{"formula": "Mo(C6H6) adsorbed on Mo(110) with an O precoverage of 10.7 nm⁻²", "case": "in-plane cell area 1.12 nm²", "xc": "optB88-vdW//rev-vdW-DF2", "remark": "the same calculation in rev-vdW-DF2 missed its lab check on clean surfaces; the layer has a lower arrangement that the search missed; it binds differently on the clean surface", "shift in adsorption energy vs. the clean surface (positive if weaker) [eV]": 0.47}
{"formula": "H2 adsorbed on Ru(0001) with an Cl precoverage of 6.9 nm⁻²", "case": "in-plane cell area 1.02 nm²", "xc": "RPBE//rev-vdW-DF2", "remark": "the same calculation in rev-vdW-DF2 missed its lab check on clean surfaces; it may split as it lands; it binds differently on the clean surface", "shift in adsorption energy vs. the clean surface (positive if weaker) [eV]": 0.30}